CaCuIn5 [#123] by r²SCAN => magnetic moment per atom 0.00 Bohr magnetons per atom
SmAsTe [#62] by HSE06+D3 (remark: 4f moments left out) => magnetic moment per atom 0.00 Bohr magnetons per atom
Mn5Ga [Cmmm] by r²SCAN => magnetic moment per atom 0.00 Bohr magnetons per atom
double perovskite Ba2CaTeO6 by r²SCAN => magnetic moment per atom 0.00 Bohr magnetons per atom
SrAcRh [Pmmn] by r²SCAN => magnetic moment per atom 0.00 Bohr magnetons per atom
In7GeIrO8 [#216] by r²SCAN => magnetic moment per atom 0.00 Bohr magnetons per atom
Sr3InP3 [#62] by r2SCAN+rVV10 => magnetic moment per atom 0.00 Bohr magnetons per atom
Na3SmCl6 [#146] by r2SCAN+rVV10 (remark: 4f moments left out) => magnetic moment per atom 0.00 Bohr magnetons per atom
Hf2SiC [#194] by r²SCAN => magnetic moment per atom 0.00 Bohr magnetons per atom
Y6PdTe2 [#62] by r2SCAN+rVV10 (remark: the magnetic order is undecided) => magnetic moment per atom 0.03 Bohr magnetons per atom
CsCl-type MgO by r2SCAN+rVV10 => magnetic moment per atom 0.00 Bohr magnetons per atom
CsAgTe [#51] by r2SCAN+rVV10 => magnetic moment per atom 0.00 Bohr magnetons per atom
Ba2Cd3Bi4 [#64] by r²SCAN => magnetic moment per atom 0.00 Bohr magnetons per atom
Ag8Hf3Sn(PO4)8 [#2] by r2SCANh => magnetic moment per atom 0.00 Bohr magnetons per atom
CeCo3Cu2 [#191] by r²SCAN => magnetic moment per atom 0.54 Bohr magnetons per atom
Sc4As3S [#166] by r²SCAN => magnetic moment per atom 0.00 Bohr magnetons per atom